First-principles data

Au on W's site in amorphous W39Si23N38, mean over sites by RPBE on r2SCAN geometries (remark: not checked against measurements; a learned potential made the glass; sites were chosen for an easy hop of the host's atom) -> energy barrier for hopping into an adjacent W vacancy 1.37 eV
In on W's site in amorphous Ni55W45, mean over sites by PBEsol on r2SCAN geometries (remark: not checked against measurements; a learned potential made the glass; some hops end in hardly any well; only 1 site gave a value; sites were chosen for an easy hop of the host's atom) -> energy barrier for hopping into an adjacent W vacancy 0.19 eV
W-site Si in amorphous Ru46W28N26, mean value over the sites sampled by PBEsol on r2SCAN geometries (remark: not checked against measurements; a learned potential made the glass; other atoms move most in some hops; some hops end in hardly any well; only 2 sites gave a value; sites were chosen for an easy hop of the host's atom) -> energy barrier for hopping into an adjacent W vacancy 0.56 eV